Calculated properties

formula & system & theory & remark & result \\
\hline
InGaZnO$_{4}$ (amorphous, quench rate = 270 K/ps) & O atom (neighbours Zn at 1.92 Å (which has 4 O), Zn at 2.03 Å (4 O), In at 2.09 Å (6 O), In at 2.28 Å (6 O); 1.77 Å from the defect) at an O vacancy (charge +2; the missing O was bonded to 1 In, 1 Ga and 2 Zn; nearest metals Zn at 1.6 Å, In at 2.3 Å, Zn at 2.3 Å, Ga at 2.7 Å and In at 3.4 Å), 1 eV broadening, energy scale calibrated to ZnO's measured peak & LAK with a full core hole on r²SCAN geometries & such values missed their lab check; a learned potential made the glass & leading-edge position of the O K-edge XAS at σ$_{abs}$ = 0.25 Mb 531.78 eV; centroid energy of the O K-edge absorption spectrum between 528 and 548 eV 538.46 eV; location of the 1st of 2 maxima in the O K-edge absorption cross-section 533.6 eV; energy position of oxygen K-edge XANES peak 2 of 2 537.0 eV \\
amorphous In-Ga-Zn oxide (In:Ga:Zn = 5:1:6) & O atom (neighbours Zn at 2.00 Å (which has 4 O), Zn at 2.19 Å (5 O), In at 2.19 Å (6 O), In at 2.21 Å (6 O)), defect-free, quenched sample 3, 1 eV broadening, energy scale calibrated to ZnO's measured peak & r²SCAN with half a core hole & such values missed their lab check; a learned potential made the glass & leading-edge position of the O K-edge XAS at σ$_{abs}$ = 0.25 Mb 531.37 eV; centroid energy of the O K-edge absorption spectrum between 528 and 548 eV 538.13 eV; location of the 1st of 2 maxima in the O K-edge absorption cross-section 534.0 eV; energy position of oxygen K-edge XANES peak 2 of 2 538.1 eV \\
amorphous Ga$_{2}$O$_{3}$ (a-Ga$_{2}$O$_{3}$) & O atom (of a hydroxyl; neighbours Ga at 2.01 Å (which has 5 O), Ga at 2.07 Å (5 O); H at 0.974 Å; 0.97 Å from the defect) at interstitial H (charge +1; as a hydroxyl; nearest metals Ga at 2.5 Å, Ga at 2.6 Å, Ga at 2.6 Å, Ga at 3.2 Å and Ga at 3.3 Å), 1 eV broadening, energy scale calibrated to ZnO's measured peak & r²SCAN with a full core hole & such values missed their lab check; a learned potential made the glass & leading-edge position of the O K-edge XAS at σ$_{abs}$ = 0.25 Mb 533.82 eV; centroid energy of the O K-edge absorption spectrum between 528 and 548 eV 539.29 eV; location of the 1st of 2 maxima in the O K-edge absorption cross-section 536.1 eV; energy position of oxygen K-edge XANES peak 2 of 2 540.5 eV \\
amorphous In-Ga-Zn-O (In:Ga:Zn = 2:2:1) & O atom (neighbours Ga at 1.87 Å (which has 4 O), Ga at 1.88 Å (4 O), Zn at 2.10 Å (5 O)), defect-free, quenched sample 2, 1 eV broadening, energy scale calibrated to ZnO's measured peak & r²SCAN with half a core hole & such values missed their lab check; a learned potential made the glass & leading-edge position of the O K-edge XAS at σ$_{abs}$ = 0.25 Mb 532.32 eV; centroid energy of the O K-edge absorption spectrum between 528 and 548 eV 538.97 eV; location of the 1st of 3 maxima in the O K-edge absorption cross-section 534.9 eV; energy position of oxygen K-edge XANES peak 2 of 3 538.3 eV; position of the 3rd of 3 oxygen K-edge X-ray absorption peaks 540.8 eV \\
amorphous In-Ga-Zn-O (In:Ga:Zn = 1:3:6) & mean spectrum of 8 random O atoms, defect-free, quenched sample 1, 1 eV broadening, energy scale calibrated to ZnO's measured peak & r²SCAN with a full core hole & such values missed their lab check; a learned potential made the glass & leading-edge position of the O K-edge XAS at σ$_{abs}$ = 0.25 Mb 532.06 eV; centroid energy of the O K-edge absorption spectrum between 528 and 548 eV 538.59 eV; location of the 1st of 2 maxima in the O K-edge absorption cross-section 535.0 eV; energy position of oxygen K-edge XANES peak 2 of 2 537.2 eV \\
amorphous In-Ga-Zn-O (In:Ga:Zn = 5:1:3) & O atom (neighbours Ga at 1.83 Å (which has 4 O), In at 2.03 Å (5 O), In at 2.15 Å (6 O)), defect-free, quenched sample 3, 1 eV broadening, energy scale calibrated to ZnO's measured peak & r²SCAN with a full core hole & such values missed their lab check; a learned potential made the glass & leading-edge position of the O K-edge XAS at σ$_{abs}$ = 0.25 Mb 532.04 eV; centroid energy of the O K-edge absorption spectrum between 528 and 548 eV 538.70 eV; location of the 1st of 3 maxima in the O K-edge absorption cross-section 535.1 eV; energy position of oxygen K-edge XANES peak 2 of 3 541.7 eV; position of the 3rd of 3 oxygen K-edge X-ray absorption peaks 545.9 eV \\
amorphous InZnO_x (In/Zn = 1/3) & O atom (neighbours Zn at 2.02 Å (which has 4 O), Zn at 2.04 Å (4 O), Zn at 2.05 Å (4 O), In at 2.20 Å (5 O); 2.07 Å from the defect) at an O vacancy (charge +2; the missing O was bonded to 1 In and 3 Zn; nearest metals Zn at 1.9 Å, In at 2.6 Å, Zn at 2.7 Å, Zn at 2.7 Å and Zn at 3.1 Å), 1 eV broadening, energy scale calibrated to ZnO's measured peak & LAK with a full core hole on r²SCAN geometries & such values missed their lab check; a learned potential made the glass & leading-edge position of the O K-edge XAS at σ$_{abs}$ = 0.25 Mb 531.38 eV; centroid energy of the O K-edge absorption spectrum between 528 and 548 eV 538.22 eV; location of the 1st of 3 maxima in the O K-edge absorption cross-section 533.6 eV; energy position of oxygen K-edge XANES peak 2 of 3 540.4 eV; position of the 3rd of 3 oxygen K-edge X-ray absorption peaks 542.9 eV \\
amorphous In-Ga-Zn oxide (In:Ga:Zn = 1:1:4) & O atom (neighbours Zn at 1.95 Å (which has 4 O), In at 2.09 Å (5 O), In at 2.15 Å (6 O), Zn at 2.31 Å (5 O)), defect-free, quenched sample 1, 1 eV broadening, energy scale calibrated to ZnO's measured peak & LAK with a full core hole on r²SCAN geometries & such values missed their lab check; a learned potential made the glass & leading-edge position of the O K-edge XAS at σ$_{abs}$ = 0.25 Mb 531.78 eV; centroid energy of the O K-edge absorption spectrum between 528 and 548 eV 538.23 eV; location of the 1st of 4 maxima in the O K-edge absorption cross-section 534.1 eV; energy position of oxygen K-edge XANES peak 2 of 4 536.0 eV; position of the 3rd of 4 oxygen K-edge X-ray absorption peaks 543.9 eV; O K-edge XAS peak position (4th of 4 peaks) 547.0 eV \\
amorphous In$_{2}$O$_{3}$ (a-In$_{2}$O$_{3}$) & O atom (neighbours In at 2.04 Å (which has 5 O), In at 2.05 Å (5 O), In at 2.14 Å (5 O)), defect-free, quenched sample 2, 1 eV broadening, energy scale calibrated to ZnO's measured peak & LAK with a full core hole on r²SCAN geometries & such values missed their lab check; a learned potential made the glass & leading-edge position of the O K-edge XAS at σ$_{abs}$ = 0.25 Mb 531.29 eV; centroid energy of the O K-edge absorption spectrum between 528 and 548 eV 538.14 eV; location of the 1st of 3 maxima in the O K-edge absorption cross-section 532.9 eV; energy position of oxygen K-edge XANES peak 2 of 3 536.4 eV; position of the 3rd of 3 oxygen K-edge X-ray absorption peaks 539.7 eV \\
amorphous In-Ga-Zn oxide (In:Ga:Zn = 3:1:1) & O atom (neighbours Ga at 1.86 Å (which has 4 O), Ga at 2.06 Å (4 O), In at 2.18 Å (6 O), In at 2.33 Å (6 O); 2.35 Å from the defect) at an O vacancy (charge 0; the missing O was bonded to 1 In and 2 Ga; nearest metals Ga at 1.6 Å, In at 1.7 Å, Ga at 2.4 Å, Zn at 2.6 Å and In at 3.4 Å), 1 eV broadening, energy scale calibrated to ZnO's measured peak & LAK with a full core hole on r²SCAN geometries & such values missed their lab check; a learned potential made the glass & leading-edge position of the O K-edge XAS at σ$_{abs}$ = 0.25 Mb 532.51 eV; centroid energy of the O K-edge absorption spectrum between 528 and 548 eV 538.22 eV; location of the 1st of 2 maxima in the O K-edge absorption cross-section 534.4 eV; energy position of oxygen K-edge XANES peak 2 of 2 539.1 eV \\
amorphous In-Ga-Zn-O (In:Ga:Zn = 2:1:1) & O atom (neighbours Ga at 1.86 Å (which has 4 O), Ga at 1.87 Å (4 O), In at 2.12 Å (6 O)), defect-free, quenched sample 2, 1 eV broadening, energy scale calibrated to ZnO's measured peak & r²SCAN with half a core hole & such values missed their lab check; a learned potential made the glass & leading-edge position of the O K-edge XAS at σ$_{abs}$ = 0.25 Mb 532.45 eV; centroid energy of the O K-edge absorption spectrum between 528 and 548 eV 539.06 eV; location of the 1st of 2 maxima in the O K-edge absorption cross-section 537.8 eV; energy position of oxygen K-edge XANES peak 2 of 2 544.1 eV \\
amorphous In-Ga-Zn oxide (In:Ga:Zn = 1:2:1) & O atom (neighbours Ga at 1.82 Å (which has 4 O), Zn at 1.92 Å (4 O), Zn at 1.93 Å (4 O)), defect-free, quenched sample 2, rearranged to a lower form, 1 eV broadening, energy scale calibrated to ZnO's measured peak & LAK with a full core hole on r²SCAN geometries & such values missed their lab check; a learned potential made the glass & leading-edge position of the O K-edge XAS at σ$_{abs}$ = 0.25 Mb 532.24 eV; centroid energy of the O K-edge absorption spectrum between 528 and 548 eV 538.79 eV; location of the 1st of 4 maxima in the O K-edge absorption cross-section 534.3 eV; energy position of oxygen K-edge XANES peak 2 of 4 537.3 eV; position of the 3rd of 4 oxygen K-edge X-ray absorption peaks 541.1 eV; O K-edge XAS peak position (4th of 4 peaks) 546.3 eV \\